Calculated properties

compound	space group	system	theory	remark	result
a-SiO2 with an OH site density of 4.1 sites/nm²	-	tetrakis(dimethylamido)hafnium adsorbed on a full inhibitor layer of tris(dimethylamino)(methyl)silane (bound by SiMe(NMe2)3 + H* → SiC5H15N2* + C2H7N; 1.4 per nm²), in-plane cell area 1.45 nm², pressure of the gas 10 Pa	transition-state theory on optB88-vdW//r2SCAN+rVV10	not checked against measurements; one patch of a glass that a learned potential made; the slab has a lower form; with estimated vibrations	log10 of the equilibrium fractional coverage by the intact molecule at 250 °C, ignoring reactions -4.2
4H-SiC	P63mc	Co on Si's site, 4H polytype, charge -2, spin 3/2, on the hexagonal site of Si, about C3v symmetry, nucleus: Si with 4 C at 1.82 to 1.91 Å, 3.07 Å from the atom with the most spin, mean of 6 alike	DD-PBE0 on HSE06 geometries	-	local spin population from Voronoi analysis 0.017 electrons